Computed values

Crystal & Space group & Case & Functional & Remark & Result \\
\hline
monoclinic Pb$_6$S$_2$SeTe$_3$ & #12 & +1.5% biaxial strain in the (001) plane & LAK & doubtful & refractive index n (λ = 589 nm) 5.863 \\
hexagonal Fe$_6$NbV & #187 & - & MACE-MPA-0 (machine-learned potential) & - & V/N 12.3 Å³/atom \\
triclinic Bi$_2$O$_5$S & #1 & at 5 GPa & HSE & - & first-shell S bond distance (max.) 1.525 angstrom; relative change in volume ΔV/V$_0$ -9.068 % \\
orthorhombic Co$_2$GePtSi & #38 & - & PET-OMat-S (machine-learned potential) & - & heat of formation -0.19 eV/atom \\